DFT results

| Compound | Symmetry | Method | Result |
|---|---|---|---|
| orthorhombic ZnAs | - | DFT (r2SCAN) | V_zz at the Zn nucleus -4.98 ×10²¹ V/m²; zinc electric field gradient (EFG) asymmetry parameter 0.92; magnitude of the Zn quadrupole coupling constant 14.7 MHz; position of the highest-frequency peak in the zinc NQR spectrum 3.93 MHz; V_zz at the As nucleus 16.2 ×10²¹ V/m²; arsenic electric field gradient (EFG) asymmetry parameter 0.34 |
| Mg2ZrRh3 | P-3m1 | DFT (r2SCAN) | unscreened free-electron (Drude) plasma energy 4.57 eV; minimum Drude plasma frequency over polarization directions 4.30 eV; lowest bulk plasmon energy 13.71 eV; Q_LSP (−ε′/ε″) at 633 nm 0.12; fraction of incident sunlight absorbed by an opaque specimen 41 %; daylight transmission at 10 nm thickness 26 % |